DFT-HSE06 predicts that a N–vacancy defect pair (N_O–V_O) in IGZO (space group P2/m, No. 10) (Ga and Zn ordered in rows, charge 0, spin 1/2, on the O site with 2 Ga and 2 Zn at a mean 1.99 Å and the O site with 2 Ga and 2 Zn at a mean 2.03 Å, about C1 symmetry, nucleus: Ga with 4 O at 1.90 to 2.07 Å, with the most spin) (remark: this charge is never the stable one) has a quadrupole coupling eQVzz/h of ⁶⁹Ga of 26.5 MHz, a field-gradient asymmetry η of 0.04, a net spin on the atom (in its Voronoi cell) of 0.313 electrons, a net s spin on the atom (in its PAW sphere) of 0.079 electrons, a net p spin on the atom (in its PAW sphere) of 0.073 electrons and a net d spin on the atom (in its PAW sphere) of 0.011 electrons. DD-PBE0 on HSE06 geometries gives B on Ga's site next to B on Ga's site in wurtzite GaN (space group P63mc) (charge +1, spin 1/2, about C1 symmetry, nucleus: Ga with 4 N at 1.91 to 2.01 Å, 2.01 Å from the atom with the most spin) a quadrupole coupling eQVzz/h of ⁶⁹Ga of 18.3 MHz and a net spin on the atom (in its Voronoi cell) of -0.004 electrons. PBEsol on HSE06 geometries predicts that interstitial Ga in β-Ga2O3 (space group C2/m) (charge +2, spin 1/2, about Cs symmetry, nucleus: Ga with 4 O at 1.82 to 2.13 Å and 1 Ga at 2.49 Å, part of the defect and with the most spin) (remark: this charge is never the stable one) has a quadrupole coupling eQVzz/h of ⁶⁹Ga of -21.5 MHz and a net spin on the atom (in its Voronoi cell) of 0.216 electrons.